Simulation summary

Q: What does r2SCAN meta-GGA give for a lanthanum dopant on a zirconium site paired with a scandium dopant on a zirconium site (LaZr–ScZr) in m-zirconium dioxide?
A: The lowest energy found at a separation of 4.56 Å relative to the nearest-neighbor pair (charge state -2) is 0.01 eV.